Simulation summary

AsPd$_2$ (Fm$\bar{3}$m) by the RPA on formation and cohesion (on PBEsol's orbitals) (remark: from grey As) -> RPA formation energy -0.30 eV/atom
BLi$_9$N$_4$ (C2/m) by the RPA on formation and cohesion (on PBEsol's orbitals) -> RPA formation energy -0.60 eV/atom, atomisation energy per atom within the random phase approximation (RPA) 3.31 eV/atom
Ce$_3$O$_{12}$Y$_4$ (R3) by the RPA on formation and cohesion (on PBEsol's orbitals) -> RPA formation energy -3.73 eV/atom
hexagonal Si$_2$Y by the RPA on formation and cohesion (on PBE's orbitals) -> RPA formation energy -0.51 eV/atom, atomisation energy per atom within the random phase approximation (RPA) 4.78 eV/atom